Computed values

1. theta-Al2O3 [C2/m], (001) surface, 5.5 Å film: MACE-MPA-0 (machine-learned potential) surface energy γ 0.9 J/m^2; vs experiment: Al2O3 (phase not stated): mean surface energy = 0.905 J/m² (polycrystal)
2. BaTl2(10-10) surface [P63/mmc, #194], 18.2 Å film: PET-OMat-S (machine-learned potential) surface energy γ 0.6 J/m^2
3. rock-salt LuBi [Fm-3m], (001) surface, 15.6 Å film: MACE-MPA-0 (machine-learned potential) surface energy γ 0.4 J/m^2
4. wurtzite MgSe [P63mc], (11-20) surface, 8.4 Å film: r2SCAN surface energy γ 0.5 J/m^2
5. ScAlN2(11-20) surface [R3m, #160], 6.6 Å film: rSCAN (remark: doubtful: it includes the strain energy of another functional's geometry) surface energy γ 1.6 J/m^2
6. VPt3(111) surface [Pm-3m, #221], 13.6 Å film: PBEsol (remark: doubtful: it includes the strain energy of another functional's geometry) surface energy γ 2.1 J/m^2
7. h-ZrRuP [P-62m], (10-10) surface, 16.7 Å film: r2SCAN (remark: doubtful: it includes the strain energy of another functional's geometry) surface energy γ 2.4 J/m^2
8. 3R-CuInO2(10-10) surface, 4.8 Å film: MACE-MPA-0+D3(BJ) (machine-learned potential) surface energy γ 1.5 J/m^2